Computed values

When the (001) surface of B4C (Cm) (ending in 2 B over 2 B, 2 B and B, from the bulk band edges) is calculated with r²SCAN, the electron affinity is 3.2 eV. We ran HSE on MgZnSi2As4(001) (No. 82) (outermost layer a half layer of As, subsurface ZnSi, from the bulk band edges) and found that its electron affinity is 4.0 eV. When scheelite-type KTcO4(101) (No. 88) (outermost layer O, subsurface O, Tc and O, from the bulk band edges) is calculated with HSE, the electron affinity is 5.0 eV. When BaLaAgSe3(011) (No. 63) (outermost layer Ag, subsurface Se, from the bulk band edges) is calculated with HSE, the electron affinity is 3.6 eV.